First-principles data

[DFT (LDA)] IrNi₂Cu(110) surface in Pmmm, 4.2 Å thick film (remark: doubtful: it includes the strain energy of another functional's geometry): surface energy = 2.79 J/m^2
[DFT-r2SCAN] In₃PAsSb(010) surface in Imm2, 6.6 Å thick film: surface energy = 0.57 J/m^2
[PET-OMAD-S (machine-learned potential)] TaSTe(001) surface in F4̄3m, 5.3 Å thick film: surface energy = 0.50 J/m^2
[rigid-ion Morse (force field)] SnGeO4 in P21/c, (010) surface, 9.4 Å film: surface energy = 2.09 J/m^2
[SevenNet-l3i5 (machine-learned potential)] rock-salt thallium bromide(001) surface in Fm3̄m, 16.9 Å thick film: surface energy = 0.06 J/m^2
[DFT-PBEsol] ordered Ga₀.₂₅Al₀.₇₅N(112̄0) surface in P3m1, 4.7 Å thick film: surface energy = 2.35 J/m^2
[DFT-r2SCAN] InAs (indium arsenide) in Pa3̄, (001) face, 11.3 Å thick film: surface energy = 0.46 J/m^2; vs experiment: InAs (F-43m): surface energy 0.43 J/m² (single crystal, (110) face, indentation)
[PET-OMat-S (machine-learned potential)] fluorite-type Al2Cu in Fm-3m, (110) surface, 16.4 Å film: surface energy = 1.27 J/m^2
[DFT-PBEsol] NbWMo(010) surface in Fmm2, 11.3 Å thick film: surface energy = 3.07 J/m^2
[DFT-PBE] Fe₃Co₂(0001) surface in R3̄m, 12.3 Å thick film: surface energy = 2.56 J/m^2
[DFT (LDA)] Ge₄Si₃C(112̄0) surface in P3m1, 5.6 Å thick film (remark: doubtful: it includes the strain energy of another functional's geometry): surface energy = 0.72 J/m^2
[DFT-PBE] CuInO2 in R3m, (11-20) surface, 3.5 Å film: surface energy = 0.52 J/m^2
[DFT-PBE] body-centered cubic tantalum(111) surface, 6.7 Å thick film: surface energy = 2.79 J/m^2; vs experiment: Ta (Im-3m): mean surface energy 2.5 J/m² (solid at melting point)
[RPBE] GaAlP2 in R3m, (11-20) surface, 3.9 Å film (remark: doubtful: it includes the strain energy of another functional's geometry): surface energy = 0.58 J/m^2
[DFT-PBE] NiIr in P4/mmm, (110) surface, 3.8 Å film: surface energy = 2.53 J/m^2
[DFT-PBEsol] HfTiN(100) surface in Cmmm, 13.9 Å thick film: surface energy = 2.30 J/m^2
[EAM (force field)] TiTaMo2 in Imm2, (010) surface, 6.7 Å film: surface energy = 1.95 J/m^2
[DFT-PBE] ordered W₀.₅Mo₀.₅Si₂(110) surface in P4/mmm, 6.8 Å thick film (remark: doubtful: it includes the strain energy of another functional's geometry): surface energy = 2.22 J/m^2
[DFT-PBEsol] L12 Pd₃Sn(111) surface, 13.8 Å thick film: surface energy = 1.43 J/m^2
[DFT-PBE] AuCuIn8 in C222, (010) surface, 17.9 Å film: surface energy = 0.36 J/m^2
[DFT-PBEsol] D019 Mg₃Sn(0001) surface, 15.6 Å thick film: surface energy = 0.56 J/m^2
[DFT-PBEsol] Hf2CuAl3 in Cm, (010) surface, 8.6 Å film: surface energy = 1.86 J/m^2
[DFT (LDA)] fluorite-type purple plague(111) surface, 10.4 Å thick film: surface energy = 1.30 J/m^2
[DFT-PBE] NbWB₂(010) surface in Amm2, 4.8 Å thick film (remark: doubtful: it includes the strain energy of another functional's geometry): surface energy = 3.86 J/m^2
[DFT-PBE] Pd₄Co₂Si₃(010) surface in Amm2, 5.2 Å thick film (remark: doubtful: it includes the strain energy of another functional's geometry): surface energy = 2.00 J/m^2
[CHGNet 0.3.0 (machine-learned potential)] Heusler Ni₂MnSn(110) surface in Fm3̄m, 6.3 Å thick film: surface energy = 0.79 J/m^2
[DFT-PBEsol] Cu₂TlSe₂(101) surface in I4/mmm, 3.7 Å thick film: surface energy = 0.38 J/m^2
[DFT (LDA)] BaCu(101̄0) surface in P6₃/mmc, 7.8 Å thick film (remark: doubtful: it includes the strain energy of another functional's geometry): surface energy = 0.91 J/m^2
[DFT-r2SCAN] YB12 in Fm-3m, (001) surface, 3.7 Å film (remark: doubtful: it includes the strain energy of another functional's geometry): surface energy = 3.73 J/m^2
[DFT-PBEsol] BaNiS₂(100) surface in P4/nmm, 6.5 Å thick film: surface energy = 0.74 J/m^2
[MACE-MPA-0 (machine-learned potential)] CsRbSnBr₆(110) surface in F4̄3m, 7.9 Å thick film: surface energy = 0.06 J/m^2
[revTPSS] ordered In₀.₅Al₀.₅Sb(112̄0) surface in R3m, 4.5 Å thick film (remark: doubtful: it includes the strain energy of another functional's geometry): surface energy = 0.38 J/m^2